{"formula": "*CH₃CH(CH₃)OH → *CH₃CH(CH₃)O + *H on Ru(0001) predosed with oxygen to 9.8 atoms nm⁻²", "case": "1.02 nm² cell", "xc": "harmonic transition-state theory on optB88-vdW//rev-vdW-DF2", "remark": "the same calculation in rev-vdW-DF2 missed its lab check on clean surfaces' barriers; any barrier to entering the layer is left out; may be too fast, as any rise to the separated fragments isn't counted", "log₁₀ of the reaction probability per gas-surface collision at 300 °C, without blocking by the layer": -2.9}